Calculated properties

We ran LDA on PbGe4S2Se3 in R3m (remark: doubtful: it includes the strain energy of another functional's geometry) and found that its ΔEf is -0.38 eV/atom. We ran PBEsol on cubic CCo6In2N in Fm-3m and found that its ΔEf is -0.09 eV/atom. When hexagonal Hf3N6Ti2Zr in P-6m2 is calculated with MACE-MPA-0 (machine-learned potential), the ΔEf is -1.71 eV/atom. We ran HSE06 on Ti2VSn in Ama2 (remark: doubtful: it includes the strain energy of another functional's geometry) and found that its ΔEf is -0.21 eV/atom.